formula	symmetry	case	method	remark	result	experimental value
Ga4NAs3	R3m	-	PBE	-	density of states within about 0.2 eV of the Fermi energy 0.085 states/eV per atom	-
CdMnS2	#8	-	PET-OMat-S (machine-learned potential)	-	V/N 24.1 Å3/atom	-
CaFeO6Sc2	#148	-	PBEsol	-	theoretical density 4.045 g/cm³; ⟨d_NN⟩ 1.965 Å; unit-cell edge length a 5.485 Å; lattice parameter c 13.32 Å; avg. NN distance at the Sc site (6 neighbors) 2.132 Å	-
xenotime-type scandium orthophosphate	-	biaxially strained by +2% in the (001) plane	PBE	without LO-TO splitting	highest Γ-point phonon frequency 1018 cm^-1	-
AuMgSn	#216	in the unit cell of MgCuSn	PBE+D3(BJ)	-	calculated band gap 0.00 eV	-
alpha-caesium chloride	-	-	GW (G₀W₀@PBE)	-	calculated lowest direct bandgap 7.494 eV	band gap 8.3 eV
CoAgCu	P3m1	-	EAM (force field)	-	G_Hill 38.64 GPa; isotropic Young's modulus in the Voigt–Reuss–Hill (VRH) scheme 105.7 GPa; elastic stiffness constant C11 199.3 GPa; elastic stiffness constant C12 105.2 GPa; elastic stiffness constant C13 93.61 GPa; elastic stiffness constant C33 219.0 GPa	-
AsW	#186	-	PBE	-	theoretical density 12.24 g/cm³; ⟨d_NN⟩ 2.553 Å; unit-cell edge length a 3.028 Å; lattice parameter c 8.841 Å; avg. NN distance at the As site (4 neighbors) 2.555 Å	-
CaCuMgS3	#174	ε_[0001] = +3%, uniaxial	PBE	-	unit-cell edge length a 6.298 Å; lattice parameter c 3.749 Å; theoretical density 2.890 g/cm³; ⟨d_NN⟩ 2.407 Å; smallest first-neighbour distance of copper 2.224 Å; longest Cu bond length in the first coordination shell 2.224 Å	-
Li2NbO6V	#38	-	MACE-MPA-0 (machine-learned potential)	without LO-TO splitting	highest Γ-point phonon frequency 891 cm^-1	-
CoPdRuSi6	#44	-	PET-OMat-S (machine-learned potential)	-	enthalpy of formation -0.36 eV/atom	-
O4SnTi	#216	-	GW (G₀W₀@PBE)	-	calculated band gap 6.16 eV	-